Simulation summary

transition-state theory on HSE06-D3(BJ)//r²SCAN+rVV10 (no better than guessing on published processes) predicts that the initial uptake of PCl3 with no inhibitor on Si(110), with one H on each top Si atom versus amorphous SiO2 with 4.1 OH per nm² (precursor at 10 Pa) (remark: r2SCAN+rVV10 missed its lab check on sticking probabilities; first steps on ideal surfaces, not a film's selectivity; one patch of a glass that a learned potential made; the limits are for a further step that takes 1 s or no time; the slab has a lower form; this approach missed its lab check on selectivity) has a lower limit of log10 of the uptake rate on H-terminated Si(110) over that on SiO2 (400 °C) of -5.6, a lower limit of log10 of the uptake rate on H-terminated Si(110) over that on SiO2 (500 °C) of -4.8, a upper limit of log10 of the uptake rate on H-terminated Si(110) over that on SiO2 (400 °C) of -4.3 and a upper limit of log10 of the uptake rate on H-terminated Si(110) over that on SiO2 (500 °C) of -3.8.